Computed values

hcp Re (20-25)[1-210] symmetric tilt boundary; DFT (r2SCAN) (remark: this method missed its lab check; a lower structure may exist); grain boundary energy: 1.244 J/m²; excess volume per area: 0.13 Å
dissociative attachment of a free electron to MoHCl (gas phase, products MoH⁻ and Cl); r²SCAN-D4//ωB97X-D3(BJ) (remark: not checked against measurements; a ground state's spin is unsure); thermochemical threshold energy at 0 K: 3.55 eV
aqueous-phase reaction of HF and H3O⁺ with the Si cluster model SiH(SiH3)2-SiH3 that breaks the Si–Si bond, associative reaction path, 1 M etchant as a preformed complex, 3 added explicit waters; LC-ωPBE-D3(BJ)/SMD//B3LYP-D4 (remark: this method missed its lab check; the change with temperature is unreliable); log10 of the Eyring rate per bond in s⁻¹ (80 °C, 1 mol/L of preassociated etchant): -12.6
hexagonal elemental ruthenium (space group P63/mmc), vacancy-mediated cobalt diffusion, substitutional on the Ru site, paired with V_Ru; optB86b-vdW on r²SCAN geometries (remark: the same calculation in r2SCAN missed its lab check on differences between solutes); activation energy of diffusion with equilibrium vacancies: 4.86 eV; activation energy of diffusion at a fixed vacancy concentration: 1.92 eV